CH2C(O)CHC(CH2)O/PtSi(011), Si-terminated, axes b < a < c | RPBE//rev-vdW-DF2 (remark: the same calculation in rev-vdW-DF2 missed its lab check) | formation energy (gas-phase references: CH4, H2O, H2): 6.02 eV
non-crystalline In–Ga–Zn oxide with [In]:[Ga]:[Zn] = 2:1:1, O atom (bonded to 1 Ga and 2 Zn at 1.85 to 2.00 Å), defect-free, quenched sample 2 | HSE06 on r²SCAN geometries (remark: such values missed their lab check; a learned potential made the glass) | electric quadrupole coupling constant C_Q of the O-17 nucleus: 5.92 MHz
silanol-terminated SiO2 (α-cristobalite, (101) face) with 4.9 single ≡Si–OH sites per nm², W atom (in C2H5F4W; bonded to 4 F and C, and to O of the surface) of the adsorbed product of the step O-WF5* + BEt3 → O-WEtF4* + BEt2F (earlier: WF6 binds at O-H and loses F as HF), coverage 0.61 per nm² | PBEsol ΔSCF on r²SCAN+rVV10 geometries (remark: its lab check passed, but had no case like this; its calibration, in a metal, may not carry over; the product may have lower forms; less sure, as electrons probably drifted into a level that the hole pulls down; functionals disagree widely; less sure for a transition metal in a compound) | tungsten 4f7/2 ionisation energy referred to the adsorbate-free surface's vacuum level after calibration against a single measured line: 42.29 eV
the third transition state in the aqueous cleavage of the Si-N bond of Si(NHSiH3)3-NH2 (a cluster model of silicon nitride) by water (helped by acetic acid), 3 further explicit waters, etchant at 1 mol/L, associative path; at this point: Si-N breaks | ωB97M-V/SMD//B3LYP-D4 | Wiberg bond order between the central Si and the leaving N: 0.19 | IAO net charge q(Si) of the central atom: 1.74 e | IAO atomic charge on the departing N atom: -0.81 e
beta-Ga2O3 [C2/m], As on O's site, on the 4i site with 3 Ga neighbours at a mean 1.87 Å | r²SCAN with HSE06 band edges (remark: an unsure finite-size correction; the host's gap may be too narrow; this method missed its lab check) | (5+/+) charge transition level above the VBM: 2.08 eV | (5+/+) charge transition level below the CBM: 2.12 eV
the gas-phase dissociative electron attachment e⁻ + InMe(SiH3) → InMe⁻ + SiH3 | CCSD(T)//ωB97X-D3(BJ) (remark: not checked against measurements) | 0 K thermochemical threshold energy: 0.86 eV
the reactant complex of the gas-phase protolysis WOF4 + CH3OH → WO(CH3O)F3 + HF, singlet | ωB97X-D3(BJ) | S − S(separated reactants) at 298 K and 1 bar: -145.3 J/(mol K) | Σq_Hirshfeld (atoms of reactant 1): -0.22 e
amorphous indium gallium oxide with an atomic In:Ga ratio of 1:1, H atom (of a hydroxyl; nearest O at 0.985 and 1.70 Å; its O has Ga at 1.91 Å (which has 5 O), Ga at 2.03 Å (5 O), In at 2.63 Å (7 O)) at interstitial H (charge -1; as a hydroxyl; nearest metals Ga at 2.5 Å, Ga at 2.5 Å, Ga at 2.5 Å, In at 2.5 Å and Ga at 3.1 Å) | LAK on r²SCAN geometries (remark: such values missed their lab check, which had only other elements; a learned potential made the glass; metals trap two of the electrons, and in HSE06 such forms are almost never as stable as charge +1; includes a lasting rearrangement of the glass) | C_Q (e²qQ/h) of ²H: 0.224 MHz | asymmetry ηQ of the quadrupole coupling tensor: 0.07
3C-SiC (F-43m) with Al on 6.25% of the Si sites (3.0×10²¹ cm⁻³), periodic array of neutral dopants, at the undoped r2SCAN lattice, no spin-orbit coupling | HSE06 on r²SCAN geometries (remark: this method missed its lab check) | calculated carrier-induced bandgap shift at matched hole density (undoped host, uniform neutralising background): -0.011 eV | optical effective mass for the same hole doping modelled by a uniform neutralising background instead of dopants: 0.692 mₑ | bare plasma frequency ωp of the pristine host at equal hole density in a uniform neutralising background: 2.46 eV
zircon-type HfSiO4, vacancy–P complex (Va_Hf–P_Si), charge -1, C1 symmetry | HSE06 at r²SCAN's lattice (remark: further local modes may be missing) | ⟨d(P–O)⟩ over 4 O neighbors of the defect P: 1.538 angstrom | O–O bond length at the defect: 1.449 angstrom
OH-covered a-InGaZnO4 with 6.9 OH nm⁻², reaction O-H* + Ti(NMe2)4 → O-Ti(NMe2)3* + HNMe2 (first ligand exchange), 1.16 nm² cell | HSE06-D3(BJ)//r²SCAN+rVV10 (remark: r2SCAN+rVV10 missed its lab check on barriers; a barrierless path may exist; one patch of a glass that a learned potential made; other bonds change too) | E_act, measured from the start of the reaction coordinate: 0.01 eV | saddle-point energy relative to the separated reactants: -1.96 eV | reverse reaction barrier relative to the adsorbed product state: 0.72 eV | energetic span δE, max(Ej − Ei) with state j after state i, desorption included: 0.45 eV
SrAuSi3 [I4mm], r2SCAN structure | DFT-r2SCAN | Sharvin conductance per unit area through the (001) plane: 0.177 ×10¹⁵ S/m² | Sharvin conductance per unit area through the (100) plane: 0.482 ×10¹⁵ S/m² | Sharvin conductance per unit area through the (110) plane: 0.497 ×10¹⁵ S/m² | Sharvin conductance per unit area through the (101) plane: 0.450 ×10¹⁵ S/m² | Sharvin conductance per unit area through the (111) plane: 0.479 ×10¹⁵ S/m²
Mo_1 on clean NiAl(110) | r²SCAN+rVV10 (remark: functionals disagree on its spin) | nearest-neighbour distance to Ni at the preferred adsorption site: 2.53 angstrom | Δz from the clean surface's topmost atom, at the most stable binding site: 1.89 angstrom | Bader charge at the lowest-energy site: 0.10 e | adatom local spin magnetic moment, magnitude, by Hirshfeld analysis at the energetically most favorable site: 3.79 μ_B
Ru(dmpd)2 adsorbed on Ru(0001) precovered with 3.8 NH per nm², 1.59 nm² cell, dmpd: 2,4-dimethylpentadienyl | optB88-vdW//rev-vdW-DF2 (remark: the same calculation in rev-vdW-DF2 missed its lab check on clean surfaces) | energy of adsorption (negative = exothermic): -0.45 eV | ΔE_ads relative to the clean surface (positive = weaker adsorption): 0.65 eV
gaseous Ru(allyl)I(CO)2, name: (allyl)dicarbonyliodoruthenium | binary-encounter-Bethe (BEB) theory on Hartree-Fock orbitals with an ωB97M-V threshold (remark: not checked against measurements; Hartree-Fock's electronic state may differ from DFT's) | Maxwellian-averaged ionization rate coefficient at an electron temperature of 2 eV: 1.2e-15 m³/s | Maxwellian-averaged ionization rate coefficient at an electron temperature of 3 eV: 7.2e-15 m³/s | Maxwellian-averaged ionization rate coefficient at an electron temperature of 5 eV: 3.7e-14 m³/s | Maxwellian-averaged ionization rate coefficient at an electron temperature of 10 eV: 1.7e-13 m³/s
PdSi [Pnma, No. 62], stoichiometric crystal | RPBE + transition-state theory with r²SCAN vibrations (remark: the same calculation in r2SCAN missed its lab check on diffusion in compounds; a lower path may exist) | activation energy for net-transport (non-tracer) diffusion of Pd along the c axis at 300 °C: 2.19 eV | log10 D_Pd (cm²/s) at 100 °C, ∥ c, net transport, not tracer: -31.3 | log10 D_Pd (cm²/s) at 300 °C, ∥ c, net transport, not tracer: -21.0 | log10 D_Pd (cm²/s) at 400 °C, ∥ c, net transport, not tracer: -18.1